Simulation summary

Calculations on Mg2GeSiP4 [I-4] with DFT-r2SCAN yield an average volume per atom of 21.4 Å³/atom.
With DFT-PBEsol, we obtain for NpRh2Si2 [I4/mmm] an average volume per atom of 15.9 Å³/atom.